crystal, space group, system, method, remark, result
sodium tetrafluoroaurate, I4/mcm, -, PBE0, -, calculated energy gap between occupied and unoccupied states 4.699 eV
CaCdMg3O5, Imm2, -, MACE-MPA-0 (machine-learned potential), -, bulk elastic modulus 130 GPa
Ge4Se3Te, -, two-dimensional (2D) nanosheet, hybrid DFT (HSE06), doubtful: it includes the strain energy of another functional's geometry, mixing enthalpy ΔH_mix with respect to GeSe and GeTe in the same 2D structure 6.352 meV per atom
wurtzite cadmium telluride, -, "(11-20) slab, 4.6 Å slab", DFT (LDA), doubtful: it includes the strain energy of another functional's geometry, surface energy γ 0.28 J/m^2
AlC2Ta3 MAX phase, -, "O-on-C substitution (O_C), 1/16 substitution", DFT (r2SCAN), doubtful: it includes the strain energy of another functional's geometry, substitution energy -1.03 eV
beta-silicon nitride, P63/m, "neutral vacancy on the N sublattice (V_N) (site 1 of 2), cell size N_atoms = 42", DFT-PBE, -, average displacement of first-nearest-neighbor atoms away from the defect site -0.080 Å; maximum host-atom displacement 0.080 Å
S3SeTiZr, P3m1, "Cl-on-S substitution (Cl_S) (site 2 of 3), 1/12 substitution", rev-vdW-DF2, -, average DOS within approximately ±0.4 eV of the Fermi level 0.401 states/eV per atom
niobium diselenide, -, "As-on-Se substitution (As_Se) in a sheet, 4.17% As-doped, at an in-plane biaxial strain of -0.75%", DFT-PBEsol, -, average DOS within approximately ±0.4 eV of the Fermi level 0.695 states/eV per atom
Cu2GaO4Sc, P-3m1, -, SevenNet-0 (machine-learned potential), -, ΔEf -1.86 eV atom⁻¹
C4GeSi4Sn, P3m1, "N-on-C substitution (N_C) (site 1 of 4), 1/12 substitution", DFT (r2SCAN), doubtful: it includes the strain energy of another functional's geometry, substitution energy 0.40 eV
OsPt4, R-3m, "neutral Pt vacancy (next to 12 Pt), 35-atom cell", DFT-PBEsol, -, average DOS within approximately ±0.4 eV of the Fermi level 1.127 states/eV per atom
AsIn3P2, Cm, "neutral vacancy on the As sublattice (V_As), cell size N_atoms = 30", DFT-PBE, doubtful, total spin moment ms of the cell 0.237 μB; maximum spin magnetic moment on a single atom 0.027 μB
HfSi6Ta2, C222, "(001) slab, 13.3 Å slab", DFT-PBEsol, -, ⟨dNN⟩ 2.581 Å; slab thickness between the outermost nuclei 11.23 Å; smallest interatomic separation 2.552 Å
CoNiGe2, Pmn21, "(010) surface, 5.3 Å film", DFT-PBEsol, -, average DOS within approximately ±0.2 eV of the Fermi level 1.017 states/eV per atom
Ga2AlAs2Sb, Cm, "(010) surface, 8.4 Å film", PBEsol+D3, doubtful: it includes the strain energy of another functional's geometry, surface energy γ 0.82 J/m^2
AgCs2F6Y, Fm-3m, "neutral vacancy on the Y sublattice (V_Y), pure-element reservoirs, 40-atom supercell", SevenNet-l3i5 (machine-learned potential), -, formation energy E_f 11.99 eV
antifluorite magnesium silicide, -, "(110) slab, 4.5 Å slab", DFT-PBE, doubtful: it includes the strain energy of another functional's geometry, surface energy γ 0.74 J/m^2
CGe7, P3m1, "neutral vacancy on the Ge sublattice (V_Ge) (site 7 of 7), cell size N_atoms = 32", DFT-PBEsol, -, maximum host-atom displacement 0.453 Å
zirconium orthosilicate, F-43m, "Ga-on-Si substitution (Ga_Si), 1/4 substitution", DFT (LDA), -, total spin moment ms of the cell 1 μB; maximum spin magnetic moment on a single atom 0.116 μB
HgBe3S4, Cm, "Ga substituting for Be (site 1 of 3), 16.7% Ga", DFT-PBE, -, lattice parameter a 14.03 Å; unit-cell edge length b 3.662 Å; unit-cell parameter c 6.320 Å; mean dopant-site bond length (CN = 4) 2.454 Å; atomic volume change ΔΩ/Ω0 6.085 %
AlAs3Ga3Sb, Cm, "(010) slab, 4.1 Å slab", vdW-DF, -, EA 3.47 eV
Sb6STe8, C2/m, -, PET-OMat-S+D3(BJ) (machine-learned potential), -, bulk elastic modulus 26 GPa
S3SeTeZn5, Imm2, "(010) slab, 7.9 Å slab", HSEsol, -, calculated minimum direct band gap 2.413 eV
As4LaSr2Ta, C2/m, -, DFT-PBE, -, average DOS within approximately ±0.2 eV of the Fermi level 0.205 states/eV per atom